compound & case & functional & remark & result \\
\hline
amorphous SiO$_2$ film surface with an areal OH density of 4.1/nm² & reaction O-H* + Ru(EtCp)2 → O-Ru(EtCp)* + EtCpH (Ru(EtCp)2 = bis(ethylcyclopentadienyl)ruthenium) at a full inhibitor layer of benzotriazole (bound by benzotriazole + OH* → C6H4N3* + H2O; 2.1 per nm²), less one molecule per cell,, 1.45 nm² cell, gas at 10 Pa & transition-state theory on r2SCAN+rVV10 & not checked against measurements; one patch of a glass that a learned potential made; the product can fall back, so it assumes a further step that takes 1 s; the reference layer relaxed to a lower form; the slab has a lower form; with estimated vibrations & log10 of the site-normalized net reaction rate in s⁻¹ at 150 °C, with competing channels neglected -15.7; log10 of the site-normalized net reaction rate in s⁻¹ at 250 °C, with competing channels neglected -13.3; log10 of the site-normalized net reaction rate in s⁻¹ at 350 °C, with competing channels neglected -11.0 \\
β-Si3N4(0001) with 6.0 Si-H and 6.0 NH per nm² & reaction N-H* + SiMe3(NMe2) → N-SiMe3* + HNMe2 (SiMe3(NMe2) = (dimethylamino)trimethylsilane), 1.50 nm² cell, gas at 10 Pa & transition-state theory on r2SCAN+rVV10 & this method missed its lab check on sticking probabilities & log10 of the site-normalized net reaction rate in s⁻¹ at 150 °C, with competing channels neglected -24.7; log10 of the site-normalized net reaction rate in s⁻¹ at 250 °C, with competing channels neglected -20.9; log10 of the site-normalized net reaction rate in s⁻¹ at 350 °C, with competing channels neglected -18.3; log10 of the site-normalized net reaction rate in s⁻¹ at 450 °C, with competing channels neglected -16.4 \\